crystal, symmetry, theory, remark, result
C15H11BF2N2, "C2/c, no. 15", HSE, -, calculated least direct gap 2.33 eV; calculated band gap with spin-orbit coupling 2.33 eV
AgCl6NaSn, "P-31c, no. 163", HSE, -, calculated least direct gap 2.85 eV; calculated band gap with spin-orbit coupling 2.83 eV; calculated least direct gap with spin-orbit coupling 2.83 eV
H4NO3P, "P212121, no. 19", HSE, -, calculated least direct gap 7.44 eV; calculated band gap with spin-orbit coupling 7.39 eV
ordered Na0.5Li0.5AcTe2, "P2/m, no. 10", HSE, -, calculated least direct gap 2.06 eV; calculated band gap with spin-orbit coupling 1.82 eV; calculated least direct gap with spin-orbit coupling 1.83 eV
Y2SnTe4, C2/m, HSE, -, calculated least direct gap 1.41 eV; calculated band gap with spin-orbit coupling 0.77 eV; calculated least direct gap with spin-orbit coupling 1.32 eV
Ba2Ca2SSb2, "I4/mmm, no. 139", r²SCAN+rVV10, -, calculated least direct gap 0.85 eV; calculated band gap with spin-orbit coupling 0.66 eV
scheelite-type lithium holmium tetrafluoride, -, HSE, 4f levels left out, calculated least direct gap 10.28 eV
CaCu3Ga2Ru2O12, Pn-3, HSE, -, calculated least direct gap 1.83 eV